Computed values

C28H22N2O18Sm2 (space group P-1) by r2SCAN+rVV10 shifted to the HSE06 gap => long-wavelength index of refraction 1.81, electronic part of the relative permittivity (εel) 3.27, refractive index n (λ = 589 nm) 1.86, birefringence Δn at long wavelengths 0.332, 589 nm birefringence 0.402, Abbe number 18
LiTlRuBr6 (space group P312) by r2SCAN+rVV10 shifted to the HSE06 gap => long-wavelength index of refraction 2.68, electronic part of the relative permittivity (εel) 7.16, refractive index n (λ = 589 nm) 2.67, birefringence Δn at long wavelengths 0.006, 589 nm birefringence 0.064, direct-transition absorption onset at α = 1 × 10⁴ cm⁻¹ 1.05 eV